Calculated properties

At the r2SCAN+rVV10 level, Rb2Ca3Br8 (C2/m) shows a distance to the next valence band of 0.00 eV.

According to r2SCAN meta-GGA, nickel selenide (R3m) has a shear modulus of 51.3 GPa, a Young's modulus of 125 GPa, a Poisson ratio of 0.22, a density of 7.12 g/cm³, a hydrostatic bulk modulus of 73.7 GPa and a universal anisotropy index of 0.26. Experiment gives it a density of 7.114 g/cm³ (γ, millerite type, powder, X-ray).

According to r2SCAN meta-GGA, Ti5Ir4In (P4/mmm) has a log moment slope with log volume of 3.89 and a hydrostatic bulk modulus of 181 GPa.

At the r2SCAN+rVV10 shifted to the HSE06 gap level, Na₃Bi₂VSe₆ (C2/m) shows a refractive index at 589 nm (at 30° from a) of 2.40, a refractive index at 589 nm (nearly perpendicular to the ab plane) of 2.66 and a refractive index at 589 nm (at 30° from b) of 3.20.